DFT results

## Si2N2O (Cmc21), Ni on Si's site, charge 0, spin 2, about C1 symmetry, nucleus: Si with 1 O at 1.61 Å and 3 N at 1.71 to 1.75 Å, 3.09 Å from the atom with the most spin
HSE06 results
spin density integrated over the atom's Voronoi cell: 0.005 electrons
s-projected spin magnetization within the atom's PAW sphere: -0.003 electrons
integrated p spin density inside the atomic PAW sphere: -0.006 electrons
integrated d spin density inside the atomic PAW sphere: 0.005 electrons

## fluorinated α-Al₂O₃(0001) with 10.2 F/nm², reaction Al* + 3 F* + CH3COOH(g) → Al vacancy + AlF2(CH3COO)(g) + HF(g) at a top Al atom (originally bonded to 3 F and 3 O), for a reconstructed variant of the surface, lateral cell area 1.37 nm²
ωB97M-V//r2SCAN+rVV10 results
remark: r2SCAN+rVV10 missed its lab check on which materials etch; the surface has many rebuilt forms, and lower ones may exist
energy change of the overall reaction per etched atom: 4.17 eV

## 1.4×10²¹ cm⁻³ Cd-doped GaAlAs₂ (P-4m2 host, Al-site dopant fraction 12.5%), long-range-ordered alloy, regularly spaced neutral dopants, constrained to the pristine r2SCAN cell, no SO coupling
r²SCAN results
remark: not checked against measurements
energy of the lowest VBM-derived level in the doped crystal relative to the undoped VBM: -0.707 eV
weight of the lowest split VBM level in the spectral function: 10 %
ΔE on doping of the 2nd-lowest split VBM level: 0.193 eV
SW of the 2nd-lowest VBM sublevel: 87 %

## amorphous In-Ga-Zn oxide (In:Ga:Zn = 1:4:1), O atom (bonded to 1 In and 2 Ga at 1.83 to 2.16 Å), defect-free, quenched sample 7
r2SCAN with semicore states results
remark: such values missed their lab check; a learned potential made the glass
¹⁷O C_Q: 4.74 MHz